Computed values

r²SCAN ΔSCF on r²SCAN+rVV10 geometries run on uncovered (111) face of copper, surface Cu atom (bonded to H and 9 Cu, and to Si of the adsorbate; 0.1 Å above the adsorbate-free surface's top heavy atom) beside intact adsorbed Si2H6, coverage 1.14 per nm² (remark: its lab check passed, but had no case like this; partly dissociated, with a bond stretched by over 18%; at best metastable, as a reacted form is lower) finished: core-level Cu 2p3/2 binding energy (from the Fermi level, calibrated to one measured line) = 933.00 eV, core-level Cu 2p3/2 binding-energy shift (relative to the substrate's own line) = 0.20 eV, initial-state part of the Cu 2p3/2 shift (relative to the substrate's own line) = 0.19 eV, final-state (screening) part of the Cu 2p3/2 shift (relative to the substrate's own line) = 0.01 eV